When TlTmCdCl6 [P-31c] is calculated with HSE06 (remark: 4f levels left out), the theoretical band gap is 4.72 eV.
When Ba2Pt2InSn3 [Cm] is calculated with r²SCAN, the plasma frequency is 3.90 eV, the rms Fermi velocity is 6.62 ×10⁵ m/s, the resistivity times mean free path is 22.1 ×10⁻¹⁶ Ω m², the lowest plasma frequency is 3.17 eV, the highest plasma frequency is 4.33 eV and the resistivity times mean free path along best axis is 18.2 ×10⁻¹⁶ Ω m².
When Cs2PtNpO6 [I4/mmm] is calculated with r²SCAN, the theoretical least direct gap is 0.34 eV and the theoretical band gap with spin-orbit coupling is 0.28 eV.
We ran r²SCAN on YBiO4 [P2/c] and found that its hole mass (at 41° from c) is 1.7 m_e, its hole mass (at 41° from the normal to the bc plane) is 3.8 m_e and its hole mass (along b) is 12 m_e.
We ran r²SCAN on Ti4CoCu [P4/mmm] and found that its states at the Fermi level is 0.56 per eV per atom.
We ran r²SCAN on YCoGa5 [P4/mmm] and found that its colour CIELAB (L*) is 79, its colour CIELAB (a*) is -1, its colour CIELAB (b*) is -6 and its colour CIELAB (C*) is 6.
When Ti3TaNb4 [Immm] is calculated with r²SCAN, the sizes of spin moments (with spin-orbit coupling, Ti) is 0.60 μB and the net spin moment (with spin-orbit coupling) is 2.51 μB per formula unit.
We ran r²SCAN on Zn2(BO3)Br [R-3c] and found that its mean Bader charge (Zn) is 1.32 e, its mean Bader charge (B) is 2.42 e, its mean Bader charge (O) is -1.48 e and its mean Bader charge (Br) is -0.61 e.